Calculated properties

Formula, Symmetry, System, Functional, Remark, Result
MgAgZn2, I-4m2, -, PET-OMat-S (machine-learned potential), without LO-TO splitting, ω_max(Γ) 245 1/cm
Y2S, "P6_3mc, #186", -, SevenNet-l3i5 (machine-learned potential), -, cell volume per atom 25.3 Å3/atom
Cs2TiF6, "P-3m1, #164", on the lattice of Cs2HfF6, revPBE0+SOC, -, calculated band gap 8.03 eV
ScAlGe, "P-62m, #189", -, r2SCAN meta-GGA, -, cell parameter a 6.875 Å; c 3.917 Å; calculated density 4.491 g/cm3; average nearest-neighbor distance 2.618 Å
La2HfZrO7, Cm, -, DFT (PBEsol), -, lowest q = 0 optical phonon frequency ν_opt (minus sign if imaginary) 78.68 1/cm; average high-frequency dielectric constant 3.824; zero-frequency electronic refractive index (directional average) 1.956
Sr2OPo, "P4/nmm, #129", -, PET-MAD-S 1.6 (machine-learned potential), -, lowest q = 0 optical phonon frequency ν_opt (minus sign if imaginary) 38.60 1/cm
Lu2C3N6, R32, +0.75% biaxial strain in the (10-10) plane, HISS, -, calculated band gap 5.46 eV
AuH4WNS4, "I-4, #82", -, DD-PBE0+SOC, -, calculated lowest direct band-gap energy E_dir 2.744 eV